Simulation summary

Y5Zr3Ni16As12 (P-62m) was studied in PBEsol+DMFT at 600 K with a fixed double counting, paramagnetic, where its energy gap from paramagnetic DMFT equals 0.0 eV, its mass enhancement m*/m from DFT+DMFT equals 1.3, its coefficient of the T-linear electronic heat capacity per formula unit in DMFT equals 53.8 mJ/(mol K²), its largest unscreened (instantaneous) local moment along one axis within DMFT equals 0.99 Bohr magnetons and its maximum persistent local moment μ_loc (one Cartesian component, paramagnetic DMFT) equals 0.1 Bohr magnetons.